With r²SCAN, we obtain for GaNi2LaSi (space group P4/nmm) a Ga 4s electron count per atom (filled states) of 1.2, an occupied Ga 4s band center relative to the Fermi level of -6.38 eV, a Ga 4p electron count per atom (filled states) of 2.2, an occupied Ga 4p band center relative to the Fermi level of -2.98 eV, a Si 3p electron count per atom (filled states) of 3.0 and an occupied Si 3p band center relative to the Fermi level of -3.18 eV.

Calculations on Ni4MnMg (space group F-43m) with r²SCAN yield a Mn 3d electron count per atom (filled states) of 5.6, an occupied Mn 3d band center relative to the Fermi level of -3.04 eV, a Ni 3d electron count per atom (filled states) of 8.9 and an occupied Ni 3d band center relative to the Fermi level of -2.10 eV.

Calculations on HgPbK2F8 (space group P2/m) with r²SCAN yield a Hg 5d electron count per atom (filled states) of 9.8, a centre of gravity of the occupied Hg 5d states with respect to the top of the valence band of -3.64 eV, a F 2p electron count per atom (filled states) of 5.6 and a centre of gravity of the occupied F 2p states with respect to the top of the valence band of -1.58 eV.

With r²SCAN, we obtain for Zn3Pd2La (space group P6/mmm) a La 5d electron count per atom (filled states) of 2.5, an occupied La 5d band center relative to the Fermi level of -2.30 eV, a La 4f electron count per atom (filled states) of 0.2, an occupied La 4f band center relative to the Fermi level of -2.32 eV, a Pd 4d electron count per atom (filled states) of 9.4 and an occupied Pd 4d band center relative to the Fermi level of -3.23 eV.

Calculations on UCs2Cl6 (space group P-3m1) with r2SCAN+U yield a Cs 5p electron count per atom (filled states) of 6.0, a centre of gravity of the occupied Cs 5p states with respect to the top of the valence band of -7.31 eV, a U 6d electron count per atom (filled states) of 2.2, a U 5f electron count per atom (filled states) of 2.8, a centre of gravity of the occupied U 5f states with respect to the top of the valence band of -0.85 eV and a Cl 3p electron count per atom (filled states) of 5.4.

Calculations on Pt2Y4O (space group P2_1/m) with r²SCAN yield an Y 4d electron count per atom (filled states) of 1.8, an occupied Y 4d band center relative to the Fermi level of -2.57 eV, a Pt 5d electron count per atom (filled states) of 9.0, an occupied Pt 5d band center relative to the Fermi level of -3.49 eV, an O 2p electron count per atom (filled states) of 4.8 and an occupied O 2p band center relative to the Fermi level of -5.72 eV.

With r²SCAN, we obtain for AgFeLa4 (space group C2/c) an Ag 4d electron count per atom (filled states) of 9.7 and an occupied Ag 4d band center relative to the Fermi level of -5.07 eV.

Calculations on MnCdGeCl6 (space group P4_2nm) with r2SCAN+U+rVV10 yield a Cd 4d electron count per atom (filled states) of 10, a centre of gravity of the occupied Cd 4d states with respect to the top of the valence band of -7.63 eV, a Mn 3d electron count per atom (filled states) of 5.2, a centre of gravity of the occupied Mn 3d states with respect to the top of the valence band of -3.13 eV, a Ge 4s electron count per atom (filled states) of 2.0 and a centre of gravity of the occupied Ge 4s states with respect to the top of the valence band of -5.62 eV.

Calculations on Ni2Hf6N (space group C2/m) with r²SCAN yield a Hf 5d electron count per atom (filled states) of 3.0, an occupied Hf 5d band center relative to the Fermi level of -2.04 eV, a Ni 3d electron count per atom (filled states) of 8.8, an occupied Ni 3d band center relative to the Fermi level of -2.58 eV, a N 2p electron count per atom (filled states) of 4.1 and an occupied N 2p band center relative to the Fermi level of -5.22 eV.

With r²SCAN, we obtain for Cu2AgZn6 (space group C2/m) a Cu 3d electron count per atom (filled states) of 9.8, an occupied Cu 3d band center relative to the Fermi level of -3.46 eV, an Ag 4d electron count per atom (filled states) of 9.9, an occupied Ag 4d band center relative to the Fermi level of -5.40 eV, a Zn 3d electron count per atom (filled states) of 10 and an occupied Zn 3d band center relative to the Fermi level of -8.02 eV.

Calculations on Zr4CuGa (space group P4/mcc) with r²SCAN yield a Ga 4p electron count per atom (filled states) of 2.5 and an occupied Ga 4p band center relative to the Fermi level of -2.18 eV.

With r2SCAN+rVV10, we obtain for Sc4Bi3Sb (space group P2/c) a Sb 5s electron count per atom (filled states) of 1.6, an occupied Sb 5s band center relative to the Fermi level of -9.54 eV, a Sb 5p electron count per atom (filled states) of 4.0 and an occupied Sb 5p band center relative to the Fermi level of -2.70 eV.

With r2SCAN+rVV10, we obtain for NaKRbAs (space group P-3m1) a Rb 4p electron count per atom (filled states) of 6.0, a centre of gravity of the occupied Rb 4p states with respect to the top of the valence band of -12.12 eV, a K 3p electron count per atom (filled states) of 6.0, a centre of gravity of the occupied K 3p states with respect to the top of the valence band of -14.66 eV, an As 4s electron count per atom (filled states) of 1.8 and a centre of gravity of the occupied As 4s states with respect to the top of the valence band of -8.58 eV.

Calculations on BiB4O9H3 (space group P-1) with r2SCAN+rVV10 yield a Bi 6s electron count per atom (filled states) of 1.8, a centre of gravity of the occupied Bi 6s states with respect to the top of the valence band of -7.62 eV, a Bi 6p electron count per atom (filled states) of 1.3, a centre of gravity of the occupied Bi 6p states with respect to the top of the valence band of -3.48 eV, a H 1s electron count per atom (filled states) of 0.4 and a centre of gravity of the occupied H 1s states with respect to the top of the valence band of -6.62 eV.

With r²SCAN, we obtain for Sn2PdIrLa (space group P4/nmm) a Pd 4d electron count per atom (filled states) of 9.3, an occupied Pd 4d band center relative to the Fermi level of -3.54 eV, a Sn 5s electron count per atom (filled states) of 1.3, an occupied Sn 5s band center relative to the Fermi level of -7.94 eV, a Sn 5p electron count per atom (filled states) of 2.7 and an occupied Sn 5p band center relative to the Fermi level of -3.28 eV.

With r²SCAN, we obtain for In2PdRhLa (space group P4/nmm) a Rh 4d electron count per atom (filled states) of 8.4, an occupied Rh 4d band center relative to the Fermi level of -2.29 eV, an In 5s electron count per atom (filled states) of 1.1, an occupied In 5s band center relative to the Fermi level of -5.92 eV, an In 5p electron count per atom (filled states) of 2.0 and an occupied In 5p band center relative to the Fermi level of -2.59 eV.

Calculations on Sr2B2S5 (space group P1) with r2SCAN+rVV10 yield a B 2p electron count per atom (filled states) of 2.3, a S 3p electron count per atom (filled states) of 4.8 and a centre of gravity of the occupied S 3p states with respect to the top of the valence band of -2.02 eV.

Calculations on PdRu2La4 (space group Fdd2) with r²SCAN yield a La 5d electron count per atom (filled states) of 2.1, an occupied La 5d band center relative to the Fermi level of -1.97 eV, a La 4f electron count per atom (filled states) of 0.2, an occupied La 4f band center relative to the Fermi level of -1.67 eV, a Ru 4d electron count per atom (filled states) of 7.4 and an occupied Ru 4d band center relative to the Fermi level of -1.85 eV.

With r2SCAN+rVV10, we obtain for La3Se2S (space group I4/mmm) a La 5d electron count per atom (filled states) of 2.1, a La 4f electron count per atom (filled states) of 0.2, an occupied La 4f band center relative to the Fermi level of -2.30 eV, a Se 4p electron count per atom (filled states) of 4.4, an occupied Se 4p band center relative to the Fermi level of -4.47 eV and a S 3p electron count per atom (filled states) of 4.5.

Calculations on CaLa2Pd9 (space group P4/mmm) with r²SCAN yield a La 5d electron count per atom (filled states) of 2.2, an occupied La 5d band center relative to the Fermi level of -2.93 eV, a La 4f electron count per atom (filled states) of 0.3, an occupied La 4f band center relative to the Fermi level of -2.31 eV, a Pd 4d electron count per atom (filled states) of 9.4 and an occupied Pd 4d band center relative to the Fermi level of -2.43 eV.

With r²SCAN, we obtain for GaNi15Ge4 (space group P4/mmm) a Ni 3d electron count per atom (filled states) of 8.9, an occupied Ni 3d band center relative to the Fermi level of -2.01 eV, a Ga 4s electron count per atom (filled states) of 1.3, an occupied Ga 4s band center relative to the Fermi level of -7.42 eV, a Ga 4p electron count per atom (filled states) of 2.5 and an occupied Ga 4p band center relative to the Fermi level of -4.38 eV.

Calculations on PtVHf2 (space group P4/mmm) with r²SCAN yield a Hf 5d electron count per atom (filled states) of 3.1, an occupied Hf 5d band center relative to the Fermi level of -2.48 eV, a V 3d electron count per atom (filled states) of 3.9, an occupied V 3d band center relative to the Fermi level of -1.54 eV, a Pt 5d electron count per atom (filled states) of 8.9 and an occupied Pt 5d band center relative to the Fermi level of -4.29 eV.

Calculations on ZrCoRu2B (space group P4/mmm) with r²SCAN yield a Zr 4d electron count per atom (filled states) of 2.8, an occupied Zr 4d band center relative to the Fermi level of -2.72 eV, a Co 3d electron count per atom (filled states) of 7.7, an occupied Co 3d band center relative to the Fermi level of -2.43 eV, a Ru 4d electron count per atom (filled states) of 7.3 and an occupied Ru 4d band center relative to the Fermi level of -2.70 eV.

Calculations on Cu3HoPb2Sr2O8 (space group P4/mmm) with r2SCAN+U yield a Cu 3d electron count per atom (filled states) of 9.3, a centre of gravity of the occupied Cu 3d states with respect to the top of the valence band of -3.56 eV, an O 2p electron count per atom (filled states) of 5.1 and a centre of gravity of the occupied O 2p states with respect to the top of the valence band of -2.91 eV.

Calculations on AlGa2La2 (space group C2/m) with r²SCAN yield a La 5d electron count per atom (filled states) of 2.1, an occupied La 5d band center relative to the Fermi level of -1.70 eV, a La 4f electron count per atom (filled states) of 0.1, an occupied La 4f band center relative to the Fermi level of -1.24 eV, a Ga 4s electron count per atom (filled states) of 1.1 and an occupied Ga 4s band center relative to the Fermi level of -6.13 eV.

With r²SCAN, we obtain for RuFeTi6 (space group I4/mmm) a Ti 3d electron count per atom (filled states) of 2.9, an occupied Ti 3d band center relative to the Fermi level of -1.42 eV, a Fe 3d electron count per atom (filled states) of 6.9, an occupied Fe 3d band center relative to the Fermi level of -1.77 eV, a Ru 4d electron count per atom (filled states) of 7.4 and an occupied Ru 4d band center relative to the Fermi level of -3.01 eV.

Calculations on FeAl(BO3)2 (space group R-3) with r2SCAN+U yield an O 2p electron count per atom (filled states) of 5.0 and a centre of gravity of the occupied O 2p states with respect to the top of the valence band of -3.12 eV.

With r²SCAN, we obtain for K2PbB2O6 (space group R-3m) a K 3p electron count per atom (filled states) of 6.0, a centre of gravity of the occupied K 3p states with respect to the top of the valence band of -11.79 eV, a Pb 6s electron count per atom (filled states) of 0.8, a centre of gravity of the occupied Pb 6s states with respect to the top of the valence band of -8.48 eV, a Pb 6p electron count per atom (filled states) of 1.0 and a centre of gravity of the occupied Pb 6p states with respect to the top of the valence band of -5.03 eV.

With r²SCAN, we obtain for ZnAgF6 (space group R-3) an Ag 4d electron count per atom (filled states) of 8.6, a centre of gravity of the occupied Ag 4d states with respect to the top of the valence band of -4.76 eV, a Zn 3d electron count per atom (filled states) of 9.8, a centre of gravity of the occupied Zn 3d states with respect to the top of the valence band of -3.98 eV, a F 2p electron count per atom (filled states) of 5.6 and a centre of gravity of the occupied F 2p states with respect to the top of the valence band of -2.88 eV.

Calculations on Cu4Rh2Ca (space group I4/mmm) with r²SCAN yield a Rh 4d electron count per atom (filled states) of 8.5, an occupied Rh 4d band center relative to the Fermi level of -2.63 eV, a Cu 3d electron count per atom (filled states) of 9.8 and an occupied Cu 3d band center relative to the Fermi level of -2.87 eV.

Calculations on OsO2F3 (space group P2_1/c) with r2SCAN+rVV10 yield an Os 5d electron count per atom (filled states) of 4.7, a centre of gravity of the occupied Os 5d states with respect to the top of the valence band of -6.55 eV, an O 2p electron count per atom (filled states) of 4.4, a centre of gravity of the occupied O 2p states with respect to the top of the valence band of -4.42 eV, a F 2p electron count per atom (filled states) of 5.5 and a centre of gravity of the occupied F 2p states with respect to the top of the valence band of -4.56 eV.

With r²SCAN, we obtain for In2CuAgS4 (space group I-4) an Ag 4d electron count per atom (filled states) of 9.8, a centre of gravity of the occupied Ag 4d states with respect to the top of the valence band of -3.37 eV, a Cu 3d electron count per atom (filled states) of 9.8, a centre of gravity of the occupied Cu 3d states with respect to the top of the valence band of -1.43 eV, an In 5s electron count per atom (filled states) of 1.0 and a centre of gravity of the occupied In 5s states with respect to the top of the valence band of -7.01 eV.